DFT results

We ran DFT-r2SCAN on a sulfur substitutional on oxygen (S_O) (site 7 of 9) in triclinic La2W2O9 (1 in 18) and found that its theoretical max. energy gap near E_F is 2.995 eV and its theoretical HOMO-LUMO gap is 2.995 eV. We ran r2SCAN+D4 on an ordered Mg0.25Zn0.75O(1 0 0) slab [I4/mmm] (6.4 Å film) and found that its ionization potential is 4.9 eV. When a Sr5AgZn4(1 0 1) slab [P4/mmm] (7.5 Å film) is calculated with DFT-HSE06, the work function Φ is 3.0 eV. When TiNi2Cu [Pmmn] is calculated with vdW-DF3-opt1, the average DOS within approximately ±0.4 eV of the Fermi level is 0.564 states/eV per atom. We ran DFT-r2SCAN on a HfZr4C4N(1 1 0) slab [I4/mmm] (4.6 Å film) and found that its work function Φ is 2.7 eV. When a neutral vacant zinc site (Va_Zn) in Ca2RhZn3 [R-3m] (24-atom cell, from the pure elements) is calculated with DFT-PBEsol, the E_f is 1.3 eV. We ran HSE06+D3 on a sheet of MnS6F2 [C2/m] (2 layers) (remark: not the ground state) and found that its net spin moment is 0.6 μ_B/atom. We ran MGGAC on Na2BaFeV2O8 [P-3m1] and found that its net spin moment is 0.3 μ_B/atom. When In4Ga3P7 [R3m] is calculated with DFT-HSE06, the theoretical max. energy gap near E_F is 1.466 eV and the theoretical HOMO-LUMO gap is 1.466 eV. When a neutral Ca-on-Au antisite in CaAu2Ge2 [I4/mmm] (25-atom cell) is calculated with BEEF-vdW, the average DOS within approximately ±0.4 eV of the Fermi level is 0.305 states/eV per atom. When the (110) surface of LiTaRuSi [F-43m] (10.6 Å film) is calculated with DFT-r2SCAN, the work function Φ is 3.6 eV. We ran optB88-vdW on neutral arsenic on the gallium site (As_Ga) (site 2 of 7) in Ga7As5Sb2 [Cm] (42-atom cell, from the pure elements) (remark: doubtful: it includes the strain energy of another functional's geometry) and found that its E_f is 2.0 eV. When a germanium substitutional on arsenic (Ge_As) in SrAuAs [P63/mmc] (1 in 8) is calculated with DFT-r2SCAN (remark: doubtful), the net spin magnetic moment per cell is 0.332 μB and the maximum spin magnetic moment on a single atom is 0.031 μB. We ran DFT-HSE06 on a hafnium substitutional on titanium (Hf_Ti) in cubic TiS2 (1 in 16) and found that its theoretical max. energy gap near E_F is 0.307 eV and its theoretical HOMO-LUMO gap is 0.307 eV. Experiment gives undoped TiS2 (C6 (CdI2 type), P-3m1) an optical gap of 0.7 eV (298 K, near-stoichiometric, slightly Ti-rich). When a neutral vacant germanium site (Va_Ge) in Sr3NiAl3Ge2 [P31m] (27-atom cell) is calculated with rev-vdW-DF2, the average DOS within approximately ±0.4 eV of the Fermi level is 0.452 states/eV per atom. When Ti substituting for Ta in TaVRh6 [P4/mmm] (1 in 4) is calculated with DFT-HSE06, the average DOS within approximately ±0.4 eV of the Fermi level is 0.394 states/eV per atom. We ran DFT-HSE06 on a (001) film of Ta2Pt4Ni3 (about 8 Å thick (on the ordered crystal's own axes), with Cu for the outermost Ni) and found that its average DOS within approximately ±0.2 eV of the Fermi level is 0.501 states/eV per atom. We ran mTASK on a sheet of AsS2 [C2] (1 layer) and found that its E_vac − E_CBM is 2.6 eV. When AgHg2InTe4 [I-42m] is calculated with DFT-r2SCAN, the theoretical HOMO-LUMO gap is 0.000 eV. We ran HSE12s on a FrMnBr3(10-10) slab [P63/mmc] (19.8 Å film) (remark: not the ground state) and found that its ionization potential is 6.2 eV. We ran r2SCAN+rVV10 on a neutral vacant oxygen site (Va_O) (site 1 of 2) in Ba3Sc2Cu2O5S2 [I4/mmm] (28-atom cell, from the pure elements) and found that its E_f is 6.9 eV. We ran rev-vdW-DF2 on AuSb2F12 [P-1] and found that its average DOS within approximately ±0.4 eV of the Fermi level is 0.182 states/eV per atom. We ran DFT-HSE06 on the neutral gallium self-interstitial (Ga_i) in AgHg2GaSe4 [I-42m] (32-atom cell, from the pure elements) (remark: doubtful: it includes the strain energy of another functional's geometry) and found that its E_f is 2.1 eV. We ran DFT-r2SCAN on a MoGeSi(1 0 0) slab [P4/nmm] (3.4 Å film) and found that its average nearest-neighbor distance is 2.458 Å, its distance between the top and bottom atomic planes of the slab is 1.703 Å and its minimum atomic pair distance r_min is 2.414 Å. When Hf2TiMoSi2 [P21/m] is calculated with DFT-PBEsol, the Θ_D (elastic) is 422.4 K. When In3Ga3PAs5 [Pm] is calculated with DFT-HSE06, the theoretical max. energy gap near E_F is 0.857 eV and the theoretical HOMO-LUMO gap is 0.857 eV. We ran DFT-r2SCAN on a neutral vacant silicon site (Va_Si) (site 1 of 3) in Ta2TiSi3C6 [P3m1] (36-atom cell) and found that its mean outward displacement of first-shell atoms from the defect site is 0.375 Å and its largest displacement magnitude among host-lattice atoms is 0.439 Å. We ran DFT (LDA) on a PbSn2S3(11-20) slab [P-3m1] (4.1 Å film) (remark: doubtful: it includes the strain energy of another functional's geometry) and found that its surface energy σ is 0.3 J/m2. We ran HISS on Rb2PdF3Br [Amm2] and found that its theoretical energy band gap is 3.8 eV. When a ScTiAg4(1 0 1) slab [P4/mmm] (12.8 Å film) is calculated with HSE12, the work function Φ is 4.1 eV. We ran DFT-r2SCAN on ScCo2Zn [Cmcm] (remark: doubtful: it relaxed to a cell whose proportions differ from the given one's by over 8%) and found that its net spin moment is 0.5 μ_B/atom. When a zirconium substitutional on vanadium (Zr_V) in VMo4 [R-3m] (1 in 7) is calculated with r2SCAN+SOC, the average DOS within approximately ±0.4 eV of the Fermi level is 0.523 states/eV per atom.